a-SiO$_2$ (1 OH per 6 Si, Si$_{36}$O$_{75}$H$_6$ supercell), one Cl2 molecule, at one cell's bottleneck, centred 2.2 Å from the nearest atom of the undisturbed glass, closest contact Cl to H 2.75 Å by transition-state theory on r2SCAN+rVV10 (remark: not checked against measurements; the glass is a bond-switching model; may hold only below about 10^3 Pa; uncertain by an order of magnitude or more; a real film may be far more permeable) => decimal logarithm of the permeability P (mol m⁻¹ s⁻¹ Pa⁻¹) of that simulation cell in the dilute-gas limit at 25 °C -27.9
Ti5Si3 (P63/mcm), S migration by the interstitial mechanism, in the fastest direction, along [001] by r2SCAN + harmonic transition-state theory (remark: not checked against measurements; a lower path may have been missed) => log10 diffusivity (m²/s, T = 100 °C) -51.9, log10 diffusivity (m²/s, T = 400 °C) -31.6, log10 diffusivity (m²/s, T = 800 °C) -22.1, apparent activation energy of the diffusion coefficient at 400 °C 3.38 eV, log₁₀ of the diffusivity prefactor in m²/s at 400 °C -6.3
amorphous In-Ga mixed oxide with a molar In-to-Ga ratio of 1:5, In atom (bonded to 6 O; 3.01 Å from the defect) at interstitial H (charge -1; as a hydroxyl; nearest metals Ga at 2.4 Å, In at 2.6 Å, Ga at 2.7 Å, Ga at 2.9 Å and Ga at 2.9 Å) by LAK on r2SCAN geometries (remark: such values missed their lab check, which had only other elements; a learned potential made the glass; metals trap two of the electrons, and in HSE06 such forms are almost never as stable as charge +1; the sign means little, as η is near 1) => ¹¹⁵In NMR quadrupolar coupling parameter C_Q 155 MHz
Hf–O bond cleavage in Hf(OH)F$_2$-OHf(OH)$_3$ (a cluster model of HfO$_2$) by HF in aqueous solution, 3 further explicit waters, etchant at 1 mol/L, a path on which the metal first binds the new group by PBE0-D3(BJ)/SMD//B3LYP-D4 (remark: this method missed its lab check; the metal has fewer neighbors than in many solids, so may react far more easily than its film; the metal may hold too few waters; ωB97M-V's barriers on metals are below measured ones; forms with a further bridge, which can be much lower, were left out) => maximum Gibbs energy rise from the reactants or any minimum to a later transition state at 25 °C 57.7 kJ/mol, log₁₀(k$_{TST}$/s⁻¹) per bond (25 °C, [etchant] = 1 M) 2.7
B diffusion along the Σ3 (110) twist grain boundary in bcc W by RPBE (remark: the same calculation in r2SCAN missed its lab check) => energy of B in the substitutional position above its ground-state configuration there 1.43 eV, relative stability of the B interstitial (energy above the lowest-energy B state there) 0.00 eV
aqueous cleavage of the Sn-O bond of Sn(CH3)2(OH)-OSn(OH)2CH3 (a cluster model of a tin-oxo resist) by F⁻, 3 further explicit waters, etchant at 1 mol/L, a path on which the metal first binds the new group by LC-ωPBE-D3(BJ)/SMD//B3LYP-D4 (remark: this method missed its lab check; rough, as its top isn't a saddle; the metal has fewer neighbors than in many solids, so may react far more easily than its film; the metal may hold too few waters; ωB97M-V's barriers on metals are below measured ones; forms with a further bridge, which can be much lower, were left out) => maximum Gibbs energy rise from the reactants or any minimum to a later transition state at 25 °C 26.9 kJ/mol, log₁₀(k$_{TST}$/s⁻¹) per bond (25 °C, [etchant] = 1 M) 8.1
amorphous Ga-Zn mixed oxide with a molar Ga-to-Zn ratio of 1:5, Zn atom (bonded to 4 O; 3.75 Å from the defect) at an O vacancy holding one H (charge +1; as H on metal; the missing O was bonded to 1 Ga and 2 Zn; nearest metals Ga at 1.8 Å, Zn at 1.9 Å, Zn at 2.4 Å, Zn at 3.3 Å and Zn at 3.6 Å) by r²SCAN (remark: such values missed their lab check; a learned potential made the glass) => ⁶⁷Zn quadrupole coupling C_Q (eQV_zz/h) 26.5 MHz, EFG tensor asymmetry 0.44
the gas-phase dissociative ionization e⁻ + MnCp(CO)2(NCMe) → Mn(CO)2(NCMe) + Cp⁺ + 2 e⁻, NCMe: acetonitrile by PBE0-D3(BJ)//ωB97X-D3(BJ) (remark: not checked against measurements; the double hybrid and the other functionals disagree) => 0 K thermochemical limit for the reaction 11.83 eV